Computed values

Al2TaS6 in P-31m was studied in r²SCAN+D4, where its crystal density equals 4.06 g/cm^3, its decomposition energy (negative if stable) equals 156 meV atom⁻¹ and its total DOS at the Fermi energy equals 0.45 per eV per atom.